DFT results

According to DFT-HSE06, a H substitutional on Se in cadmoselite (cadmium selenide) has a nearest-neighbor H-Cd distance (charge state +1) of 1.94 Å and a H displacement from the ideal lattice site, charge state +1 of 0.80 Å.